[r2SCAN] Ca2Y3Pt2 (space group C2/m): elastic constant (C44) = 35.8 GPa, elastic constant (C55) = 22.9 GPa, elastic constant (C66) = 25.1 GPa, elastic constant (C15) = 3.7 GPa, elastic constant (C25) = 1.5 GPa, elastic constant (C35) = 11.2 GPa
[r2SCAN] Cr2MnZnN (space group Amm2): elastic constant (C44) = 107 GPa, elastic constant (C55) = 85.1 GPa, elastic constant (C66) = 72.6 GPa